Computed values

With r2SCAN+rVV10, we obtain for CsBeCl3 (Pnma) an enthalpy of formation of -2.0 eV atom⁻¹.
Calculations on Mg2NiO2(BO3) (Pbam) with r2SCAN+U yield an enthalpy of formation of -2.4 eV atom⁻¹.
With r2SCAN+rVV10, we obtain for B6As3S (P-3m1) an enthalpy of formation of -0.1 eV atom⁻¹.
With r2SCAN+U, we obtain for Li3CoCr3O8 (R-3m) an enthalpy of formation of -2.1 eV atom⁻¹.
Calculations on La2NiPd (Amm2) (no spin) with r2SCAN yield an enthalpy of formation of -0.5 eV atom⁻¹.
With r2SCAN+rVV10, we obtain for Cs2TlBiCl6 (Fm-3m) an enthalpy of formation of -1.7 eV atom⁻¹.
Calculations on YZrCo4Sn2 (P4/mmm) with r2SCAN yield an enthalpy of formation of -0.3 eV atom⁻¹.
With r2SCAN, we obtain for HgReF6 (R-3) an enthalpy of formation of -2.0 eV atom⁻¹.
With PBE, we obtain for AgCl9 (P1) an enthalpy of formation of -0.1 eV atom⁻¹.
Calculations on LaPt3Si (P4mm) with r2SCAN yield an enthalpy of formation of -1.2 eV atom⁻¹.
With LDA, we obtain for Th3Fe (Pnma) an enthalpy of formation of -0.1 eV atom⁻¹.
With r2SCAN+rVV10, we obtain for Au3TeBr (R3m) an enthalpy of formation of 0.1 eV atom⁻¹.
With r2SCAN, we obtain for HfNiOs2 (P4/mmm) an enthalpy of formation of -0.2 eV atom⁻¹.
Calculations on TaRh3H (Pm-3m) with r2SCAN yield an enthalpy of formation of -0.5 eV atom⁻¹.
Calculations on HfV2S4 (C2/m) with r2SCAN yield an enthalpy of formation of -1.5 eV atom⁻¹.
Calculations on CoVO(AsO4) (C2/c) with r2SCAN yield an enthalpy of formation of -1.7 eV atom⁻¹.
With r2SCAN, we obtain for Ba2Pt2Zn (I4/mmm) an enthalpy of formation of -0.6 eV atom⁻¹.
With r2SCAN, we obtain for Fe2NiIr (P4/mmm) an enthalpy of formation of -0.1 eV atom⁻¹.
Calculations on K2CeAg2S4 (C2/m) with r2SCAN+rVV10 yield an enthalpy of formation of -1.3 eV atom⁻¹.
Calculations on HfOSe (R-3m) with r2SCAN+rVV10 yield an enthalpy of formation of -2.6 eV atom⁻¹.
With r2SCAN+U, we obtain for MnV6O7 (P-3m1) an enthalpy of formation of -2.1 eV atom⁻¹.
Calculations on La2ZnNiO5 (Ima2) with r2SCAN+U yield an enthalpy of formation of -2.6 eV atom⁻¹.
Calculations on LiMnN2 (I-42d) with r2SCAN yield an enthalpy of formation of -0.4 eV atom⁻¹.
Calculations on orthorhombic BiNbO4 with r2SCAN yield an enthalpy of formation of -2.3 eV atom⁻¹.
Calculations on NaCoH4 (Cmcm) with r2SCAN yield an enthalpy of formation of -0.1 eV atom⁻¹.
Calculations on MnAlSi (F222) with PBE yield an enthalpy of formation of -0.3 eV atom⁻¹.
Calculations on Na2YCo3O8 (R-3m) with r2SCAN yield an enthalpy of formation of -1.7 eV atom⁻¹.
Calculations on Cu2CoO3 (C2/m) with r2SCAN+U yield an enthalpy of formation of -0.9 eV atom⁻¹.
With r2SCAN, we obtain for Li3Bi (P6_3/mmc) an enthalpy of formation of -0.5 eV atom⁻¹. Experiment gives Li3Bi (Fm-3m) a formation enthalpy of -230 kJ/mol.
Calculations on PtGa2Te4 (P-3m1) with r2SCAN yield an enthalpy of formation of -0.4 eV atom⁻¹.
Calculations on Nb2B3 (P4/mbm) with PBE yield an enthalpy of formation of 0.4 eV atom⁻¹.
With HSE06, we obtain for KRuO3 (R-3) an enthalpy of formation of -1.2 eV atom⁻¹.